First-principles data

Compound  Symmetry  System  Theory  Theoretical VBM–CBM gap [eV]  lab value
orthorhombic HfSiO4 (hafnium silicate)  Pmn2_1  (100) face, 4.5 Å film  revPBE  3.04  bulk HfSiO4 (amorphous): band gap 6.0 eV
rhombohedral SnMg2GeO6  R3  -  DFT (PBEsol)  2.57  -
Ga3Se2S  Cm  sheet, 1 layer  HSE06@PBE  2.98  -
CoSi2 (cobalt disilicide)  -  (110) surface slab, about 9 Å thick  optB88-vdW  0.00  -
low cristobalite (silica)  -  (100) face, 7.6 Å film  DFT (PBE)  5.69  bulk SiO2 (α-quartz, P3121): band gap 8.9 eV
tetragonal ordered Hf0.5Ti0.5O2  I4_1md  -  PBEsol0  4.70  Hf0.5Ti0.5O2 (orthorhombic, Pbcn): optical gap 3.42 eV (nanostructure, nanocrystalline sputtered film, allowed indirect transition, optical transmission)
cubic B4PN3  Pm-3m  -  DFT (r2SCAN)  0.00  -
rhombohedral NaLuS2 (sodium lutetium sulfide)  R-3m  (11-20) face, 7.7 Å film  DFT (r2SCAN)  2.98  -